Compound	Case	Method	d_min(Al–Ni), adsorbate Al to surface Ni [angstrom]	Minimum Al(ads)-Al(surf) bond distance [angstrom]	d_min(N–Al), adsorbate N to surface Al [angstrom]	Longest Al-N bond length in the adsorbate [angstrom]	Longest C-N bond length in the adsorbate [angstrom]
Al(N(CH3)2)3 adsorbed on Al/Ni-terminated NiAl(110) precovered with 2.4 Me-amd per nm²	1.64 nm² cell, Me-amd: N,N'-dimethylacetamidinate	rev-vdW-DF2	2.40	2.90	2.05	1.99	1.48